With r2SCAN+rVV10, we obtain for AsP3 in P2_1/m, No. 11 an average volume per atom of 20.7 Å³/atom.

Calculations on Ni7GeN in Pmma, No. 51 with DFT-r2SCAN yield an average volume per atom of 10.7 Å³/atom.

Calculations on BeCN2 in Pna21 with DFT-r2SCAN yield an average volume per atom of 6.1 Å³/atom.

Calculations on Ta3Ru8Al3Sn2 in R-3m, No. 166 with r2SCAN+rVV10 yield an average volume per atom of 14.8 Å³/atom.